Simulation summary

Pd$_2$InSb [Pmma], +2% biaxial strain in the (010) plane
functional: DFT (PBE)
unit-cell edge length a: 5.739 angstrom
unit-cell parameter b: 4.053 angstrom
cell parameter along the c axis: 7.250 angstrom
density: 8.851 g/cm3
mean distance to the closest neighbouring atom: 2.770 angstrom
shortest Sb–neighbor distance in the first coordination shell: 2.762 angstrom

GaAlAsSb [R3m]
functional: DFT (PBE)
frequency of the lowest Γ-point optical mode (negative values denote imaginary frequencies): 55.78 1/cm